* amorphous In-Zn oxide (In:Zn = 2:1), O atom (bonded to 4 In; 2.88 Å from the defect) at an O vacancy holding one H (charge -1; as H on metal; the missing O was bonded to 2 In and 2 Zn; nearest metals Zn at 1.8 Å, In at 1.8 Å, Zn at 2.3 Å, In at 2.3 Å and Zn at 3.3 Å): HSE06 on r²SCAN geometries (remark: such values missed their lab check; a learned potential made the glass; the structure isn't a minimum in HSE06; it may ionize in a larger cell; metals trap two of the electrons, and in HSE06 such forms are almost never as stable as charge +1) ¹⁷O quadrupolar coupling constant C_Q 2.54 MHz
* amorphous multicomponent oxide with In, Ga and Zn cations in a mole ratio of 3:2:1, O atom (bonded to 1 In, 1 Ga and 1 Zn; 3.26 Å from the defect) at an O vacancy holding one H (charge +1; as H on metal; the missing O was bonded to 1 In, 1 Ga and 1 Zn; nearest metals Ga at 1.8 Å, Zn at 1.9 Å, In at 2.3 Å, Ga at 3.2 Å and Ga at 3.5 Å): r2SCAN meta-GGA (remark: such values missed their lab check; a learned potential made the glass) ¹⁷O quadrupolar coupling constant C_Q 3.86 MHz, EFG asymmetry parameter η 0.87
* amorphous In-Ga oxide (In:Ga = 1:5), O atom (bonded to 3 Ga at 1.86 to 1.89 Å), defect-free, quenched sample 3: r2SCAN meta-GGA (remark: such values missed their lab check; a learned potential made the glass) ¹⁷O quadrupolar coupling constant C_Q 5.38 MHz, EFG asymmetry parameter η 0.37
* amorphous In-Zn oxide (In:Zn = 1:5), O atom (bonded to 4 Zn; 3.59 Å from the defect) at interstitial H (charge +1; as a hydroxyl; nearest metals Zn at 2.4 Å, Zn at 2.6 Å, Zn at 2.6 Å, Zn at 2.8 Å and Zn at 2.9 Å): HSE06 on r²SCAN geometries (remark: such values missed their lab check; a learned potential made the glass; includes a lasting rearrangement of the glass) ¹⁷O quadrupolar coupling constant C_Q -2.11 MHz